Computed values

- ordered LuTa0.5Nb0.5O4 in Immm: r²SCAN average electron effective mass 1.05 m₀
- Cs2SnPbCl3Br3 in Pm: PBE+D3(BJ) average electron effective mass 0.20 m₀
- In2GaAlO6 in Cm: PBE+D3(BJ) average electron effective mass 0.22 m₀
- ordered Mo0.5W0.5O3 in P4mm, -1.2% uniaxial strain along [110]: GLLB-SC (remark: doubtful: the cells may differ in a second way, such as a distortion that only some of them made, so their differences needn't come from the stated change) average electron effective mass 0.38 m₀